Calculated properties

Calculations on an O atom (bonded to 1 Ga at 1.82 Å, 1 Zn at 1.87 Å and 1 In at 2.11 Å; 3.9 Å from the defect's centre; 4.3 Å into the amorphous InGaZn4O7 from the interface) at C on O's site with added H (charge -1; 1.6 Å into the amorphous InGaZn4O7 from the interface) in a stack of amorphous InGaZn4O7 with an amorphous Al2O3 overlayer with HSE06 ΔSCF (remark: atoms' shifts narrowly missed their lab check; one small model of the interface) yield an O 1s core-level shift relative to the same atom in the defect-free structure of -0.28 eV.

With r²SCAN ΔSCF on r²SCAN+rVV10 geometries, we obtain for a surface O atom (bonded to 2 La, and to C of the adsorbate; accepting an H bond from O; level with the adsorbate-free surface's top heavy atom) beside intact adsorbed hexafluoroacetylacetone (enol) on hydroxylated (0001) surface of hexagonal La2O3 with 10.0 OH groups per nm² (adsorbed at a surface density of 0.83 × 10¹⁴ per cm²) (remark: its lab check passed, but had no case like this; one of several forms of this termination; the surface is metastable, as it has a lower form; the substrate's O line converged slowly; a bond of the surface opens; a little less sure, as it converged slowly) a ΔBE(O 1s) vs. the substrate peak of 2.46 eV and a screening component of the substrate-referenced oxygen 1s binding-energy shift of 1.06 eV.

With HSE06 ΔSCF on r²SCAN geometries, we obtain for an O atom (of a hydroxyl; neighbours Ga at 1.95 Å (which has 4 O), Ga at 2.24 Å (5 O), In at 2.24 Å (6 O); H at 0.995 Å; 0.99 Å from the defect) at interstitial H (charge +1; as a hydroxyl; nearest metals Ga at 2.4 Å, Ga at 2.5 Å, Ga at 2.6 Å, In at 2.8 Å and Ga at 2.8 Å) in amorphous ternary oxide containing indium and gallium in a mole ratio of 1 to 5 (remark: a learned potential made the glass; without the cell's charged background, about 0.2 eV higher per unit of positive charge) a XPS chemical shift ΔE_b of the O 1s level relative to its mean in the defect-free film of 1.31 eV.

Calculations on an O atom (bonded to Mo) of intact adsorbed MoO2Cl2 on a-Ta2O5 functionalized with OH at 4.7 groups/nm² (adsorbed at a surface density of 0.79 × 10¹⁴ per cm²) with PBEsol ΔSCF on r²SCAN+rVV10 geometries (remark: not checked against measurements; one small patch, and a learned potential made the glass; the surface is metastable, as it has a lower form) yield an O 1s BE shift (reference: O attached to Mo in MoO2Cl2 vapor) of -2.34 eV.

With LAK ΔSCF on r²SCAN geometries, we obtain for an O atom (neighbours Ga at 1.92 Å (which has 5 O), In at 2.13 Å (6 O), In at 2.20 Å (5 O); 3.28 Å from the defect) at an O vacancy holding one H (charge -1; as H on metal; the missing O was bonded to 2 In and 2 Ga; nearest metals In at 1.8 Å, Ga at 2.0 Å, In at 2.1 Å, Ga at 2.5 Å and Ga at 3.7 Å) in amorphous ternary oxide containing indium and gallium in a mole ratio of 1 to 2 (remark: not checked against measurements; a learned potential made the glass; metals trap two of the electrons, and in HSE06 such forms are almost never as stable as charge +1; without the cell's charged background, about 0.2 eV higher per unit of positive charge) a XPS chemical shift ΔE_b of the O 1s level relative to its mean in the defect-free film of -1.06 eV.

With HSE06 ΔSCF, we obtain for an O atom (bonded to 1 H at 0.96 Å and 3 Hf at 2.21 to 2.62 Å; bonded to the added H; 1.7 Å into the amorphous HfO2 from the interface) at an O vacancy with added H (charge +3; 0.9 Å into the amorphous HfO2 from the interface) in a stack of amorphous SiO2 with an amorphous HfO2 overlayer (remark: atoms' shifts narrowly missed their lab check; one small model of the interface; includes a wider rearrangement of the stack; atoms move off their sites; the passivant doesn't stay bonded at the defect) an O 1s core-level shift relative to the same atom in the defect-free structure of 1.88 eV.

Calculations on an O atom (bonded to 2 Si at 1.69 to 1.70 Å, 1 Hf at 2.52 Å and 1 Zr at 2.79 Å; 2.8 Å from the defect's centre; 0.4 Å into the amorphous SiO2 from the interface) at an O vacancy with added Cl (charge +1; 0.1 Å into the amorphous SiO2 from the interface) in a stack of (100)-oriented orthorhombic Hf0.5Zr0.5O2 on amorphous SiO2 with HSE06 ΔSCF (remark: atoms' shifts narrowly missed their lab check; one small model of the interface; the alloy is an ordered stand-in) yield an O 1s core-level shift relative to the same atom in the defect-free structure of -0.15 eV.

With HSE06 ΔSCF, we obtain for an O atom (bonded to 1 Si at 1.58 Å and 1 Ga at 1.85 Å with an angle of 115°; 2.6 Å from the defect's centre; 1.4 Å into the amorphous SiO2 from the interface at the N face (000-1) of GaN) at an O vacancy (charge 0; 1.7 Å into the amorphous SiO2 from the interface at the N face (000-1) of GaN) in a stack of SiO2/GaN (polar faces) (remark: atoms' shifts narrowly missed their lab check; one small model of the interface) an O 1s core-level shift relative to the same atom in the defect-free structure of -0.22 eV.

Calculations on an O atom (neighbours Ga at 1.92 Å (which has 4 O), In at 2.15 Å (5 O), In at 2.25 Å (6 O), In at 2.34 Å (6 O); 3.96 Å from the defect) at an O vacancy (charge +2; the missing O was bonded to 1 In and 2 Ga; nearest metals Ga at 2.1 Å, In at 2.3 Å, Ga at 2.4 Å, Ga at 3.0 Å and In at 3.5 Å) in amorphous In-Ga oxide (In:Ga = 1:1) with r²SCAN ΔSCF (remark: not checked against measurements; a learned potential made the glass; without the cell's charged background, about 0.2 eV higher per unit of positive charge) yield a XPS chemical shift ΔE_b of the O 1s level relative to its mean in the defect-free film of 0.19 eV.

With PBEsol ΔSCF on r²SCAN geometries, we obtain for an Y–H defect pair (Y_{Zr}–H_{i}) in ordered Hf0.5Zr0.5O2 (space group Pc) (polar orthorhombic phase, Hf and Zr in alternate (001) planes, charge -2, atom: O with 2 Hf at 2.06 to 2.32 Å, 1 Zr at 2.21 Å, 1 Y at 2.22 Å and 3 O at 2.41 to 2.59 Å, 2.2 Å from the defect) (remark: such values missed their lab check) an O 1s binding energy shift with respect to the corresponding site in the pristine bulk of -0.40 eV and an O 1s XPS chemical shift vs. the mean of all oxygen sites in the defect-free crystal of -0.63 eV.

Calculations on an O atom (of a hydroxyl; neighbours Zn at 1.91 Å (which has 5 O), In at 2.10 Å (5 O); H at 1.005 Å; 1.0 Å from the defect) at interstitial H (charge -1; as a hydroxyl; nearest metals Zn at 2.3 Å, Zn at 2.6 Å, In at 2.7 Å, In at 2.7 Å and In at 3.0 Å) in amorphous ternary oxide containing indium and zinc in a mole ratio of 5 to 1 with r²SCAN ΔSCF (remark: a learned potential made the glass; it may ionize in a larger cell; metals trap two of the electrons, and in HSE06 such forms are almost never as stable as charge +1; includes a lasting rearrangement of the glass; without the cell's charged background, about 0.2 eV higher per unit of positive charge) yield a XPS chemical shift ΔE_b of the O 1s level relative to its mean in the defect-free film of 0.94 eV.

Calculations on an O atom (bonded to 1 H at 0.98 Å, 2 Zn at 1.96 to 2.05 Å and 1 Hf at 2.31 Å; bonded to the added H; 0.8 Å into the amorphous InGaZn4O7 from the interface) at an O vacancy with added 2 H (charge +4; 0.5 Å into the amorphous InGaZn4O7 from the interface) in a stack of amorphous HfO2 on amorphous InGaZn4O7 with PBEsol ΔSCF on HSE06 geometries (remark: atoms' shifts narrowly missed their lab check; one small model of the interface; includes a wider rearrangement of the stack; an unsure alignment; atoms move off their sites; the passivant doesn't stay bonded at the defect; the defect has rebonded away from its first site) yield an oxygen 1s binding energy minus its average over the interior of the amorphous InGaZn4O7 lacking the defect of 1.98 eV, an oxygen 1s chemical shift excluding final-state screening, referred to the average photoemission line inside the amorphous InGaZn4O7 film without the defect of 1.21 eV and an O 1s CLS, screening part (ref. mean line inside defect-free a-InGaZn4O7) of 0.77 eV.